First-principles data

MFM capacitor at V = 0 (film: Pca21 Hf0.5Zr0.5O2 (001), both electrodes: RuO2 (100) with O termination), 8 cation planes thick, ordered alloy, rutile RuO2 strained to fit the film, abrupt single-domain model, polarization counted from cubic fluorite, with 1/2 O added and 1/2 H added for each outermost cation at its top interface, polarized away from the top interface, planes counted from the interface that the polarization points away from by r2SCAN+rVV10 (remark: not checked against measurements; the film became distorted at an interface) -> avg. cation Bader charge, cation plane no. 7 2.66 e, avg. cation Bader charge, cation plane no. 8 2.63 e
carbon (No. 227), Be_{C}–S_{C}, net charge -1, electron spin 1/2, roughly Cs local symmetry by r2SCAN on HSE06 geometries -> total spin-up minus spin-down population of the Be atoms 0.00 electrons, total spin-up minus spin-down population of the C atoms 0.74 electrons, total spin-up minus spin-down population of the S atoms 0.26 electrons
clean silicon (111)-2×2 surface with adatoms, reaction Si3H8(g) → SiH(SiH3)2* + H* (dissociative adsorption; SiH(SiH3)2 goes to the Si adatom and H to the Si rest atom) at an adatom and the nearest rest atom (bare Si and bare Si), simulation box cross-sectional area: 1.54 nm2 by transition-state theory on r2SCAN+rVV10 (remark: this method missed its lab check on barriers) -> log10 of the first-order rate constant in s⁻¹ for barrier crossing from the adsorbed state at 800 °C 9.4, log10 of the first-order rate constant in s⁻¹ for barrier crossing from the adsorbed state at 1000 °C 9.8
β-Si3N4(0001) with 6.0 NH2 and 6.0 NH per nm², band of the Si-N stretch of NH2 bonded to Si (3 modes per cell) at the reacting site before the step N-H* + Hf(OMe)4 → N-Hf(OMe)3* + MeOH, 1.5 nm² cell by DFT (PBEsol) (remark: not checked against measurements) -> per-cell infrared absorption intensity for light polarized normal to the surface 50 km/mol
gaseous SeH, name: selenium monohydride by binary-encounter-Bethe (BEB) theory on G0W0 levels//ωB97X-D3(BJ) (remark: not checked against measurements) -> k_ion (Maxwellian electrons, k_BT = 2 eV) 2.4e-16 m³/s, k_ion (Maxwellian electrons, k_BT = 3 eV) 1.7e-15 m³/s, k_ion (Maxwellian electrons, k_BT = 5 eV) 9.8e-15 m³/s, k_ion (Maxwellian electrons, k_BT = 10 eV) 4.3e-14 m³/s
zircon-type hafnium orthosilicate, Cu_{Hf} center, charge -2, spin 1/2, about C2v symmetry, nucleus: Si with 4 O at 1.62 to 1.64 Å, 3.51 Å from the atom with the most spin, mean of 2 alike by PBEsol on HSE06 geometries -> atomic spin population (Voronoi partitioning) 0.004 electrons
a-HfO2/a-SiO2 between TiN(001) electrodes with 1.7 extra O atoms per nm², O atom (bonded to 2 Si at 1.59 to 1.66 Å with an angle of 166°; 2.2 Å from the defect's centre; 4.0 Å into the amorphous SiO2 from the electrode's outer plane) at an O vacancy (2.0 Å into the amorphous SiO2 from the electrode's outer plane) in a stack by PBEsol ΔSCF on r2SCAN geometries (remark: atoms' shifts narrowly missed their lab check; one small model of the interface; the stack has a lower, rebuilt form) -> O 1s binding energy shift with respect to the same atom without the defect -0.88 eV, initial-state part of the defect-induced O 1s BE shift (same atom, with vs. without the defect) -0.50 eV, final-state contribution to the O 1s core-level shift relative to the same atom without the defect -0.38 eV
Ti2AlC (No. 194), Fe_{Ti} center by optB86b-vdW on r2SCAN geometries (remark: not checked against measurements) -> solution energy of Fe relative to bulk Fe and bulk Ti 1.88 eV
tantalum diboride (No. 191), Ga diffusing by the vacancy mechanism, replacing tantalum, with a tantalum-site vacancy as its partner by RPBE on r2SCAN geometries (remark: the same calculation in r2SCAN missed its lab check) -> diffusion activation energy at constant vacancy concentration 4.14 eV
surface reaction SiH3Cl_ad → SiH2Cl_ad + H_ad on Si-terminated WSi2(112) (tetragonal phase) in the presence of 12.9 coadsorbed O per nm², slab area 1.24 × 10⁻¹⁴ cm² per cell by rev-vdW-DF2 (remark: this method missed its lab check on clean surfaces' barriers; the surface itself rearranges; it may split as it lands; may include a further rebuilding of the surface) -> energy barrier for the surface reaction from the adsorbed initial state 1.24 eV
(10-10) surface of GaN, capped with one NH2 per top-layer Ga and one H per top-layer N, after uptake of 4.1 HF per nm², removal of one surface atom as GaF3(g), periodic surface cell, 0.99 nm² in area by HSE06//r2SCAN+rVV10 (remark: not checked against measurements; an upper bound) -> ΔE_removal at the most favorable site found, with any ligands drawn from the surface 4.71 eV
reaction Cu(hfac)(cod)* → Cu(CF3C(O)CC(CF3)O)(cod)* + H* on Al-terminated θ-CuAl2(001) precovered with 13.7 H per nm², 1.83 nm² cell, cod: 1,5-cyclooctadiene, hfac: hexafluoroacetylacetonate by RPBE//rev-vdW-DF2 (remark: the surface itself rearranges; the layer rearranges into a higher form than its reference, and a lower one may exist; may include a further rebuilding of the surface; the clean surface was searched harder than the layer; it binds differently on the clean surface) -> transition-state destabilization relative to the clean surface, both energies referenced to the gas (positive = less stable) 2.00 eV
MoN (Pnma), B migration by the interstitial mechanism, at rest B takes a site of N and pushes that atom out, at the highest saddle for diffusion within the (100) plane, B next to 1 N, host N displaced off the lattice sites by DFT (r2SCAN) -> lower local-mode energy ħω_⊥ of boron transverse to the path (frozen host) 85 meV, vibrational quantum of B for the higher of two modes orthogonal to the reaction coordinate (rigid host) 121 meV
bare Mo(110), band of the rock of CH3 bonded to Mo and Si (the 2nd highest in wavenumber of 3 such; 2 modes per cell) at the reacting site after the step SiMe3(NMe2) → SiMe3* + NMe2*, 1.1 nm² cell by r2SCAN+rVV10 (remark: such values missed their lab check in r2SCAN+rVV10; the product may have lower forms) -> intensity-weighted band center in the harmonic approximation 756 cm-1, ω_harm (D in place of H) 593 cm-1
tetragonal P4mm KNbO3(001) slab between two Co-terminated CoAl(001) contacts held at the same potential, 16 cation planes thick, ending in NbO2 below and KO above, CsCl-type CoAl strained to fit the film, abrupt single-domain model, polarized toward the top interface, reached by spontaneous reversal from the opposite polarity, planes counted from the interface that the polarization points away from by r2SCAN+rVV10 (remark: not checked against measurements) -> layer-resolved out-of-plane cation–anion polar shift (cation layer 13) 0.13 angstrom, layer-resolved out-of-plane cation–anion polar shift (cation layer 14) 0.06 angstrom, layer-resolved out-of-plane cation–anion polar shift (cation layer 15) 0.14 angstrom, layer-resolved out-of-plane cation–anion polar shift (cation layer 16) -0.20 angstrom
monoclinic zirconium oxide, vanadium at the Zr position, charge 0, spin 1/2, about C1 symmetry, nucleus: O with 3 Zr at 2.14 to 2.34 Å and 1 V at 2.23 Å, 2.23 Å from the atom with the most spin by r2SCAN on HSE06 geometries -> C_Q(¹⁷O) -1.52 MHz, atomic spin population (Voronoi partitioning) 0.005 electrons
θ-Al2O3 (C2/m), Mg on Al's site next to Mg on Al's site, charge 0, spin 1, on the Al site with 6 O at a mean 1.93 Å and the Al site with 6 O at a mean 1.93 Å, about Ci symmetry, nucleus: Mg with 6 O at 1.96 to 2.13 Å, part of the defect, 2.13 Å from the atom with the most spin, mean of 2 alike by r2SCAN on HSE06 geometries (remark: the isotropic part lacks core polarization) -> A_iso(²⁵Mg) 0.99 MHz, anisotropic ²⁵Mg hyperfine coupling constant b (A∥ = a + 2b) -0.10 MHz
orthorhombic Pca2_1 Hf0.5Zr0.5O2 with Gd and Si on 12.5% and 6.25% of the cation sites and compensating V_O on 3.12% of the O sites, no applied stress, random alloy modelled by one Hf13Zr13Gd4Si2O62 SQS, single-domain, axis convention: 1 the longest axis, 3 parallel to P on the fluorite-referenced branch by r2SCAN+rVV10 (remark: not checked against measurements; a more distorted form of the stress-free polar phase is lower) -> elastic stiffness constant C44 64 GPa, elastic stiffness constant C55 63 GPa, elastic stiffness constant C66 94 GPa
GeSe2 in non-crystalline form, reaction Se-Se + CH3OH → Se-OCH3 + H-Se of one molecule with one Se-Se bond, at one 2.31 Å bond picked for a low product, with the attacked Se bonded to 1 Se and 1 Ge, and the leaving Se to 1 Se and 1 Ge at an angle of 108° to the bond by PBE0-D3(BJ) on r2SCAN+rVV10 geometries (remark: not checked against measurements; a learned potential made the glass) -> ΔE(free molecule + empty glass → pre-reaction complex) -0.47 eV
a-Al2O3 on a-InGaZnO4, O atom (bonded to 3 Al at 1.80 to 1.90 Å; 2.8 Å from the defect's centre; 1.0 Å into the amorphous Al2O3 from the interface) at an O vacancy with added F (charge +1; 0.9 Å into the amorphous Al2O3 from the interface) in a stack by HSE06 ΔSCF (remark: atoms' shifts narrowly missed their lab check; one small model of the interface; includes a wider rearrangement of the stack; atoms move off their sites) -> O 1s binding energy shift with respect to the same atom without the defect 1.68 eV
hafnium dioxide (No. 29), polar orthorhombic cell, lattice parameters b < c < a, [001] uniaxial tension, remaining stresses fully relaxed by DFT (r2SCAN) -> volume change at 1% tensile strain 0.5 %, volume change at 2.5% tensile strain 1.4 %, volume change at 5% tensile strain 2.7 %, volume change at 7.5% tensile strain 4.0 %, volume change at 8.8% tensile strain 4.5 %, volume change at 9.1% tensile strain 4.6 %
tetragonal (P42/nmc) Hf0.5Zr0.5O2 with Pr on 18.8% of the cation sites and compensating vacancies on 4.69% of the O sites, stress-free, one quasi-random Hf13Zr13Pr6O61 cell by r2SCAN+rVV10 (remark: the tetragonal cell is distorted, and is tetragonal only on average; nearer to cubic than to tetragonal) -> effective coordination number of praseodymium 7.4, mean interatomic distance from Pr to its bonded neighbors 2.418 angstrom, effective coordination number of hafnium 6.6, mean interatomic distance from Hf to its bonded neighbors 2.129 angstrom, effective coordination number of zirconium 6.5, mean interatomic distance from Zr to its bonded neighbors 2.153 angstrom
boron monophosphide (No. 216), under (111)[-1-12] shear, all other stress components relaxed by DFT (r2SCAN) -> shear force per unit deformed area at 21% shear strain 35.5 GPa, shear force per unit deformed area at 24.5% shear strain 39.5 GPa, shear force per unit deformed area at 26.2% shear strain 40.5 GPa, shear force per unit deformed area at 28% shear strain 39.7 GPa, shear force per unit deformed area at 31.5% shear strain 29.2 GPa
a free-standing (0001) film of 7 cation layers cut from wurtzite (P63mc) ZnO, 2×2 cell, with 2 × (OH⁻ added on the positive face and H⁺ added on the negative face) per 36 Å² cell by r2SCAN+rVV10 (remark: not checked against measurements) -> mean d(M–O_3c) at the P⁻ surface 1.89 angstrom, mean QTAIM charge of O coordinated by 3 cations at the negative-polarization surface -1.25 e, ⟨d(M–OH)⟩ for μ_3-OH on the P− face 2.05 angstrom, mean q_Bader of OH bound to 3 cations (P− surface) -0.65 e
iridium (No. 225), substitutional-interstitial Mn-H pair (Mn on the Ir site), 1.98 Å pair in a 108-site cell, 4 host atoms common to both first shells, H–Ir coordination number 5 by DFT (r2SCAN) -> shortest H-Ir interatomic distance 1.95 angstrom
aqueous germanium–hydrogen bond oxidation in the Ge(SiH3)3–H cluster model of SiGe with ClO⁻ as the oxidizing agent, etchant conc. 1 M, single-step oxidation, 3 added explicit H₂O by ωB97M-V/C-PCM//B3LYP-D4 (remark: this method missed its lab check; B3LYP-D4 and ωB97M-V disagree, so the saddle may be misplaced; only the oxidant's O transfer was searched, and its Cl transfer may be much faster; ωB97M-V's barriers for Ge and SiGe are far above those from measured etch rates) -> Gibbs free energy barrier at 25 °C (largest rise from the reactants or any preceding minimum) 118.8 kJ/mol, common logarithm of the transition-state theory (TST) rate per bond per second in 1 molar etchant at 25 °C -8.0
[Ce(C2H3O2)2(H2O)6]²⁺ complex in water, bicapped square antiprismatic, singlet, ligand bound by 4 carboxyl O; ligand, in any protonation state: acetate by ωB97M-V/SMD//B3LYP-D4 with no outer waters -> lowest Ce–O(carboxyl) Wiberg bond index 0.49, max WBI(Ce–O_carboxyl) 0.51, lowest Ce–O(H2O) WBI 0.35, maximum Ce–OH₂ Wiberg bond index 0.39
(Mg, W)-codoped w-AlN with Mg on 25% and W on 8.33% of cation sites, unstressed, one Al32Mg12W4N48 SQS, uniform polarity inversion across the flat-layer hexagonal state by r2SCAN+rVV10 (remark: an electronic state is unsure) -> transition-state cell volume normalized per cation site 21.26 Å³, lattice parameter ratio c/a of the transition-state structure 1.301
aqueous Ge(SiH3)3-OH + F⁻ reaction (Ge–O cleavage, SiGe cluster model), explicit solvation by 3 further H2O, 1 mol dm⁻³ etchant, by an associative mechanism by ωB97M-V/SMD//B3LYP-D4 (remark: this method missed its lab check) -> electronic energy change on forming the reactant complex from the isolated reactants -41.8 kJ/mol, electronic energy of INT1 (adduct) relative to the isolated reactants -27.3 kJ/mol, electronic energy of the hydrogen-transfer transition state (TS2) referenced to the infinitely separated reactants 13.5 kJ/mol, E_elec rel. to isolated reactants (2nd intermediate, adduct) 13.1 kJ/mol, electronic energy of TS3 (Ge–O bond cleavage and H transfer) relative to separated reactants 18.8 kJ/mol, ΔE_el(separated reactants → product complex) 14.0 kJ/mol
adsorbate-free CoSi2(111) slab with a Si–Co–Si surface trilayer, etch step CF4(g) → CF3 (on 1 Co) + F (on 1 Si) (CF4 breaking its C-F bond), periodic surface cell, 1.10 nm² in area by r2SCAN+rVV10 -> ΔZPE_ads (before reaction) 0.01 eV, ZPE(product) − ZPE(separated reactants) -0.04 eV
cobalt metal (No. 194), substrate-free layer, 2.38 nm thick, parallel to the (0001) plane, 12-layer slab by r2SCAN on rescaled PBEsol geometries -> maximum atomic magnetic moment 1.88 μB, lowest site magnetic moment (largest moment taken as positive) 1.80 μB, summed site magnetic moments Σm_i per 12-atom cell 21.84 μB
Ti vacancy in a stack of monoclinic HfO2(010) between TiN(001) electrodes with 7.5 more O per nm², site in the electrode's interface layer (interface 1), CN(N) = 5, CN(O) = 1, 9.4×10¹³ cm⁻² by DFT (r2SCAN) (remark: one site in one model; includes another atom's leaving its site; includes a wider rearrangement of the stack; another form of the defect shifts it differently; only its sign was checked against measurements) -> electron Schottky barrier shift (positive if the effective work function rises) -0.11 eV